Calculated properties

When the (110) surface of Ag2CdGeSe2Te2 (Fmm2) (6.1 Å film) is calculated with HSE06, the E$_{vac}$ − E$_{VBM}$ is 5.74 eV.
We ran LDA on the (111) face of Br6 Cs2 Ge1 (Fm$\bar{3}$m) (film thickness 12.3 Å) and found that its E$_{vac}$ − E$_{VBM}$ is 6.23 eV.
When the (100) face of Gd1 K1 Te4 (P4/nbm) (film thickness 10.1 Å) is calculated with PBEsol, the E$_{vac}$ − E$_{VBM}$ is 4.71 eV.
We ran HISS on the (010) face of Al1 As2 Ga2 N1 (Cm) (film thickness 7.5 Å) and found that its E$_{vac}$ − E$_{VBM}$ is 5.89 eV.
When the (110) face of bismuth niobate (Cmc2$_1$) (film thickness 3.8 Å) is calculated with HLE17, the E$_{vac}$ − E$_{VBM}$ is 8.39 eV.
We ran vdW-DF3-opt1 on a (010) film of yttrium orthoaluminate (film thickness ~11 Å, plane indexed on the ordered lattice, S replacing the outermost O atoms) and found that its E$_{vac}$ − E$_{VBM}$ is 6.48 eV.
When the (001) surface of RuPS (P21/c) (10.8 Å film) is calculated with BLYP, the E$_{vac}$ − E$_{VBM}$ is 4.91 eV.
We ran WC on a (010) film of Be1 S2 Zn1 (~12 Å slab cut parallel to {10-10} of the hexagonal parent structure, with Te occupying the outermost S sites) and found that its E$_{vac}$ − E$_{VBM}$ is 4.29 eV.
We ran LDA on Br incorporated on the Cl sublattice (BrCl) in a sheet of Cl4 Ga1 O1 Ta1 (1/16 substitution) and found that its E$_{vac}$ − E$_{VBM}$ is 7.24 eV.
We ran WC on the (100) surface of In4GaAs5 (I-4) (19.0 Å film) and found that its E$_{vac}$ − E$_{VBM}$ is 4.49 eV.
We ran HSE06 on the (001) surface of CdAs2 (P21/c) (4.1 Å film) and found that its E$_{vac}$ − E$_{VBM}$ is 5.45 eV.
When the (110) face of Au1 C2 Na1 (P4/mmm) (film thickness 7.9 Å) is calculated with HSE06, the E$_{vac}$ − E$_{VBM}$ is 6.08 eV.